With r2SCAN, we obtain for Mg3 Ni2 Sc2 (Cmmm) a formation energy of -0.27 eV per atom. With r2SCAN, we obtain for Si1 Zr8 (I4/mmm) a formation energy of -0.14 eV per atom.